Simulation summary

Calculations on aluminum nitride (P6₃mc) (B4 structure, fully relaxed (pure) shear in the (11-20)[0001] system) with r2SCAN yield a length of the most stretched Al–N bond at 17.5% shear strain of 1.943 Å, a length of the most stretched Al–N bond at 21% shear strain of 1.959 Å and a length of the most stretched Al–N bond at 24.5% shear strain of 1.977 Å.